{"compound": "B3P2Sb", "space_group": "P3m1", "method": "DFT (PBE)", "calculated density [g/cm3]": 4.316, "mean nearest-neighbour distance [Å]": 2.001, "a [Å]": 3.393, "lattice constant c [Å]": 8.343, "average of the 4 shortest interatomic distances from the B site [Å]": 2.083}
{"compound": "KFeTe₂", "space_group": "No. 15", "method": "PET-OMat-S (machine-learned potential)", "formation energy from the elements [eV atom⁻¹]": -0.41}
{"compound": "δ2-MoN", "system": "under biaxial strain of +1% in the (0001) plane", "method": "r2SCAN meta-GGA", "calculated bandgap energy [eV]": 0.00, "observed": "unstrained MoN (phase not stated): band gap = 0 eV (a metal, no gap)"}
{"compound": "InGa₂AlO₆", "space_group": "No. 146", "system": "under biaxial strain of -1% in the (0001) plane", "method": "MACE-MPA-0+D3(BJ) (machine-learned potential)", "mean atomic volume [Å^3/atom]": 10.0}